First-principles data

We ran ωB97M-V//ωB97X-D3(BJ) on the gas-phase protolysis MoHCp2I + HI → MoCp2I2 + H2 (remark: this method missed its lab check on transition metals' reaction enthalpies) and found that its enthalpy change of the reaction at 298 K is -55.4 kJ mol⁻¹, its Gibbs free energy of reaction at 100 °C and 1 bar is -42.9 kJ mol⁻¹, its Gibbs free energy of reaction at 200 °C and 1 bar is -39.6 kJ mol⁻¹, its Gibbs free energy of reaction at 300 °C and 1 bar is -36.5 kJ mol⁻¹ and its Gibbs free energy of reaction at 400 °C and 1 bar is -33.5 kJ mol⁻¹.
We ran PBEsol on r²SCAN geometries on the O PKA in disilicon dinitride oxide (sinoite structure, axes c < b < a, bonded to 2 Si, 200-atom cell at 0 K, kicked along [-0.15 1 0.99], 64° from pointing at a bonded neighbour, on a line that passes 0.7 Å from the O atom 3.3 Å ahead, one trajectory after a recoil of 15.7 eV) (remark: not checked against measurements) and found that its stored energy of the relaxed damage is 7.70 eV.